When a free-standing 2D crystal of Mo1 S2 Se2 W1 [No. 6] (layer count 2) is calculated with HSE06@PBE, the conduction band minimum below the vacuum level is 3.67 eV.
We ran DFT (PBEsol) on the (11-20) As1 Ga1 In2 N2 surface [No. 156] (slab thickness = 7.2 Å) and found that its conduction band minimum below the vacuum level is 4.48 eV.
We ran r2SCAN meta-GGA on a (11-20)-cut slab of indium mononitride (t ≈ 7 Å, outermost In atoms replaced with Ga) and found that its conduction band minimum below the vacuum level is 4.69 eV.
When the (001) surface of scheelite-type BaWO4 [I41/a] (9.7 Å film) is calculated with PW91, the conduction band minimum below the vacuum level is 2.54 eV.
We ran DFT-LDA on a sheet of SiC [P-6m2] (2 layers) (remark: doubtful) and found that its conduction band minimum below the vacuum level is 3.04 eV. Measurements on SiC (6H, P63mc) find an electron affinity of 3.3 eV.
We ran optB88-vdW on a free-standing 2D crystal of Bi2 Ga1 Ge2 In1 Se8 (remark: doubtful) and found that its conduction band minimum below the vacuum level is 5.26 eV.
When a free-standing 2D crystal of Hf1 S4 Zr1 [No. 12] (1L) is calculated with rev-vdW-DF2, the conduction band minimum below the vacuum level is 5.42 eV.
When a sheet of Sb2Te3 [R-3m] (3 layers) is calculated with PBE+D3(BJ), the conduction band minimum below the vacuum level is 4.29 eV.
We ran HSE06@PBE on a free-standing 2D crystal of Ga1 In1 Se2 [No. 160] (1L) (remark: doubtful) and found that its conduction band minimum below the vacuum level is 4.14 eV.
When the (0001) beta-trisilicon tetranitride surface (slab thickness = 4.4 Å) is calculated with DFT-LDA, the conduction band minimum below the vacuum level is 4.78 eV. Experiment gives Si3N4 (amorphous) an electron affinity of 2.1 eV.
When the (11-20) strontium nitride fluoride surface [No. 166] (slab thickness = 7.6 Å) is calculated with DFT (PBE), the conduction band minimum below the vacuum level is 1.86 eV.
We ran DFT-LDA on the (1 0 0) As1 Ga1 In1 Sb1 surface [No. 25] (slab thickness = 6.6 Å) and found that its conduction band minimum below the vacuum level is 4.65 eV.
We ran vdW-DF2 on the (10-10) w-boron nitride surface [No. 186] (slab thickness = 6.6 Å) and found that its conduction band minimum below the vacuum level is 1.53 eV. As measured, BN (cubic, F-43m) has an electron affinity of -0.3 eV.
We ran r2SCAN meta-GGA on the (10-10) wurtzite boron monophosphide surface [No. 186] (slab thickness = 8.3 Å) and found that its conduction band minimum below the vacuum level is 4.42 eV.
When the (0 0 1) clinopyroxene magnesium metagermanate surface [No. 15] (slab thickness = 5.1 Å) is calculated with DFT (PBE), the conduction band minimum below the vacuum level is 3.37 eV.
When the (11-20) hexagonal diamond elemental silicon surface [No. 194] (H-terminated 9.5 Å slab) is calculated with PW91, the conduction band minimum below the vacuum level is 3.47 eV.
We ran DFT-LDA on a free-standing 2D crystal of plumbous oxide [No. 129] (layer count 3) and found that its conduction band minimum below the vacuum level is 3.04 eV.
We ran DFT (PBE) on a sheet of 2H-WTe2 [P63/mmc] (1 layer) and found that its conduction band minimum below the vacuum level is 3.67 eV.
When the (10-10) surface of wurtzite InSb [P63mc] (8.1 Å film) is calculated with PBEsol+D3(BJ), the conduction band minimum below the vacuum level is 3.82 eV. Measurements on InSb (zincblende, F-43m) find an electron affinity of 4.69 eV (300 K).
When a free-standing 2D crystal of Ge1 O3 Ti1 [No. 148] (1L) is calculated with rSCAN, the conduction band minimum below the vacuum level is 4.00 eV.
When the (10-10) surface of layered hexagonal AlN [P63/mmc] (17.2 Å film) is calculated with MS2, the conduction band minimum below the vacuum level is 2.50 eV. Measurements on AlN (P63mc) find an electron affinity of 1.9 eV.
We ran DFT (PBE) on the (1 0 0) Al1 Ga4 P5 surface [No. 44] (slab thickness = 7.8 Å) and found that its conduction band minimum below the vacuum level is 4.10 eV.
We ran SCAN on a sheet of SnPS3 [R-3] (2 layers) and found that its conduction band minimum below the vacuum level is 4.10 eV.
We ran r2SCAN meta-GGA on the neutral Mo vacancy in a sheet of moly disulfide (cell size N_atoms = 36) and found that its conduction band minimum below the vacuum level is 5.64 eV.
When the (0 0 1) lithium aluminium oxide surface [No. 92] (slab thickness = 7.9 Å) is calculated with DFT (PBE), the conduction band minimum below the vacuum level is 2.53 eV.
We ran r2SCAN meta-GGA on the (0001) alpha-quartz silicon(IV) oxide surface [No. 154] (slab thickness = 9.1 Å) and found that its conduction band minimum below the vacuum level is 4.52 eV. Experiment gives SiO2 (phase not stated) an electron affinity of 0.9 eV.
When a free-standing 2D crystal of Ga2 In1 Sb3 Se6 Te3 is calculated with HSE06 hybrid DFT (remark: doubtful), the conduction band minimum below the vacuum level is 4.07 eV.
We ran DFT (PBE) on the (1 0 0) magnesium metasilicate surface [No. 12] (slab thickness = 6.3 Å) and found that its conduction band minimum below the vacuum level is 2.88 eV.
When a free-standing 2D crystal of Ga1 In2 S1 Se2 [No. 8] (layer count 2) is calculated with PBE+D3 (remark: doubtful), the conduction band minimum below the vacuum level is 4.44 eV.
When the (1 1 0) facet of anatase (titanium(IV) oxide) (slab thickness = 6.7 Å) is calculated with DFT (PBEsol), the conduction band minimum below the vacuum level is 4.31 eV. In the lab, TiO2 (anatase, I41/amd) shows an electron affinity of 4.1 eV (conduction band minimum relative to vacuum).
We ran r²SCAN+rVV10 on a sheet of CrI2 [Cmc21] (2 layers) and found that its conduction band minimum below the vacuum level is 4.42 eV.
When a sheet of Ge2S3Se is calculated with DFT (PBE) (remark: doubtful), the conduction band minimum below the vacuum level is 5.66 eV.